DFT results

r2SCAN meta-GGA predicts that grain boundary diffusion of Al along the Σ5 (210)[001] symmetric tilt grain boundary in fcc Ir (remark: this method missed its lab check) has a segregation energy from its most stable site in bulk Ir (negative if bound) of -0.41 eV.